Formula  Space group  System  Functional  Remark  Substitution energy [eV]
Pd7ZnAs2Te2  C2/m, No. 12  Pt(Pd) center (6-fold site), 1 out of 28  HSE06 hybrid DFT  doubtful: it includes the strain energy of another functional's geometry  -0.1
AgBi2O3F  P21/m  Ca substituting for Ag, 1 in 4  HSE06 hybrid DFT  doubtful: it includes the strain energy of another functional's geometry  -3.5
SrCaMo2O8  I-4m2, No. 119  W(Mo) center (site 1 of 2), 1 out of 8  DFT (PBEsol)  doubtful: two programs disagree under PBEsol  -0.6
PtAg3  Pm-3m, No. 221  Pd(Pt) center, 1 out of 8  DFT (PBEsol)  -  -0.3
Pu4As3P  Pm-3m  Sb substituting for P, 1 in 4  SevenNet-l3i5 (machine-learned potential)  -  0.8
MoNi5  Cmmm, No. 65  Pd(Ni) center (site 3 of 3), 1 out of 30  r2SCAN meta-GGA  -  0.1
Cr2Ti2WC5  R-3m, No. 166  Mo(W) center, 1 out of 4  DFT (PBEsol)  -  -0.1
Mg3N2  Ia-3  W substituting for Mg, 1 in 24  BLYP  doubtful: it includes the strain energy of another functional's geometry  4.6
δ-MoN  P63mc  Pd substituting for Mo (site 1 of 2), 1 in 16  DFT-LDA  doubtful: it includes the strain energy of another functional's geometry  3.4
HfFePd6  P6_3/mmc, No. 194  Au(Pd) center (site 2 of 2), 1 out of 24  DFT-LDA  doubtful: it includes the strain energy of another functional's geometry  0.2
Ag3InAl2Se6  I-4, No. 82  Zn(Al) center (site 3 of 3), 1 out of 4  PET-MAD-S 1.6+D3(BJ) (machine-learned potential)  -  1.3
Hf2MnIr  P4/mmm, No. 123  Co(Ir) center, 1 out of 8  N12  doubtful: it includes the strain energy of another functional's geometry  1.1
Ga3Al3N2P4  Pm, No. 6  Ge(Ga) center (next to 3 N), 1 out of 6  PET-OMAD-S (machine-learned potential)  -  1.3
CaAgAl6  P4/mmm, No. 123  Ge(Al) center (4-fold site), 1 out of 24  r2SCAN meta-GGA  -  0.5
W2S3Se  P1  P substituting for S (site 2 of 3), 1 in 18  r2SCAN+D3(BJ)  -  1.9
2H-MoTe2  P63/mmc  P substituting for Mo, 1 in 8  r2SCAN+rVV10  -  2.9